Simulation summary

compound  symmetry  system  method  remark  lattice thermal conductivity at 200 K [W/(m K)]  lattice thermal conductivity at 400 K [W/(m K)]  lattice thermal conductivity at 600 K [W/(m K)]
alpha-alumina  R-3c  copper at an interstitial site, q = +2, S = 1/2, no electron-phonon scattering, defect density 1e20 cm⁻³, orientational average  HSE06 (partly with r²SCAN force constants) + T-matrix and Boltzmann transport  the same calculation in r2SCAN missed its lab check on dopants that give free carriers; the defect's scattering is probably a little low; leaves out scattering by the defect's spin or reorientation  42.0  20.0  13.9
c-silicon  -  tantalum at an interstitial site, 1 × 10^20 defects per cm^3, each with charge +2 and 3 unpaired electrons, no phonon scattering by free carriers  PBEsol (partly with r²SCAN force constants) + T-matrix and Boltzmann transport  the same calculation in r2SCAN missed its lab check on dopants that give free carriers; leaves out scattering by the defect's spin or reorientation  54.5  33.8  25.4
indium gallium zinc oxide  R3m  rhenium substitutional on indium, ordered approximant, 1e20 defects/cc, each with charge +1 and 3 unpaired e⁻, excl. free-carrier scattering, directional avg.  PBEsol (partly with r²SCAN force constants) + T-matrix and Boltzmann transport  the same calculation in r2SCAN missed its lab check on dopants that give free carriers; the defect's scattering is probably a little low; leaves out scattering by the defect's spin or reorientation; the real, disordered material conducts heat much less well  35.6  15.1  9.63
cubic indium arsenide  F-43m  bismuth substitutional on arsenic, charge q = 0, n_def = 1×10²⁰ cm⁻³  HSE06 (partly with r²SCAN force constants) + T-matrix and Boltzmann transport  the same calculation in r2SCAN missed its lab check  21.0  11.5  7.87
zinc-blende Ge₀.₅Si₀.₅  F-43m  tungsten substitutional on silicon, ordered model, q = -1, S = 1/2, without phonon-carrier scattering, n_def = 1×10²⁰ cm⁻³  r²SCAN + T-matrix and Boltzmann transport  this method missed its lab check on dopants that give free carriers; leaves out scattering by the defect's spin or reorientation; the real, disordered material conducts heat much less well; the force constants are rough; sensitive to a small gap between the defect's levels  44.5  27.7  21.5
zinc-blende boron phosphide  -  carbon at an interstitial site, charge q = 0, n_def = 1×10²⁰ cm⁻³  r²SCAN + T-matrix and Boltzmann transport  this method missed its lab check  208  107  78.5